Computed values

When H at an interstitial site in amorphous In-Zn oxide (In:Zn = 1:3 at. ratio) (q = +1, H attached to an O that binds Zn at 2.06 Å, Zn at 2.07 Å and In at 2.18 Å, with the second-nearest O 1.96 Å from H) is calculated with r²SCAN (remark: a learned potential made the glass; this method's wavenumbers just missed their lab check), the O-H stretching mode frequency (harmonic) is 3455 cm^-1, the d(O–H) is 0.979 Å and the Bader net charge on hydrogen is 0.58 e.
When hydrogen interstitial (H_i) in a-In-Ga-Zn-O with In:Ga:Zn = 5:1:6 (-1 charge state, OH with O bonded to Zn (2.04 Å) and In×2 (2.14/2.27 Å), d(H···O) = 1.56 Å to the next O) is calculated with r²SCAN (remark: a learned potential made the glass; this method's wavenumbers just missed their lab check), the O-H stretching mode frequency (harmonic) is 2669 cm^-1, the d(O–H) is 1.019 Å and the Bader net charge on hydrogen is 0.63 e.
When interstitial H in amorphous In-Zn oxide (In:Zn = 2:1) (charge +1, as a hydroxyl whose O is bonded to In at 2.17 Å, In at 2.19 Å, with the next O 1.77 Å from H) is calculated with r²SCAN (remark: a learned potential made the glass; this method's wavenumbers just missed their lab check), the O-H stretching mode frequency (harmonic) is 3225 cm^-1, the d(O–H) is 0.991 Å and the Bader net charge on hydrogen is 0.60 e.
We ran r²SCAN on H at an interstitial site in amorphous In-Zn oxide (In:Zn = 1:5 at. ratio) (+1 charge, hydroxyl H on an O linked to Zn at 1.97, 2.01, 2.06 Å, next O at 1.57 Å from H) (remark: a learned potential made the glass; this method's wavenumbers just missed their lab check) and found that its O-H stretching mode frequency (harmonic) is 2872 cm^-1, its d(O–H) is 1.006 Å and its Bader net charge on hydrogen is 0.61 e.
We ran r²SCAN on hydrogen interstitial in a-InGaZnO<sub>4</sub> (+1 charge, hydroxyl H on an O linked to In at 2.15, 2.25, 2.51 Å, next O at 1.83 Å from H) (remark: a learned potential made the glass; this method's wavenumbers just missed their lab check) and found that its O-H stretching mode frequency (harmonic) is 3241 cm^-1, its d(O–H) is 0.991 Å and its Bader net charge on hydrogen is 0.61 e.
When H at an interstitial site in amorphous In-Ga oxide (In:Ga = 1:2 at. ratio) (charge +1 (hydroxyl), O–Ga bond lengths 1.87 and 1.96 Å, H to next O 2.17 Å) is calculated with r²SCAN (remark: a learned potential made the glass; this method's wavenumbers just missed their lab check), the O-H stretching mode frequency (harmonic) is 3568 cm^-1, the d(O–H) is 0.976 Å and the Bader net charge on hydrogen is 0.64 e.
When interstitial H in amorphous In-Ga oxide (In:Ga = 3:1) (charge +1, as a hydroxyl whose O is bonded to Ga at 1.93 Å, In at 2.23 Å, with the next O 2.12 Å from H) is calculated with r²SCAN (remark: a learned potential made the glass; this method's wavenumbers just missed their lab check), the O-H stretching mode frequency (harmonic) is 3473 cm^-1, the d(O–H) is 0.980 Å and the Bader net charge on hydrogen is 0.62 e.
When hydrogen interstitial in a-Ga<sub>2</sub>O<sub>3</sub> (charge +1 (hydroxyl), O–Ga bond lengths 1.87 and 1.98 Å, H to next O 1.81 Å) is calculated with r²SCAN (remark: a learned potential made the glass; this method's wavenumbers just missed their lab check), the O-H stretching mode frequency (harmonic) is 3384 cm^-1, the d(O–H) is 0.983 Å and the Bader net charge on hydrogen is 0.63 e.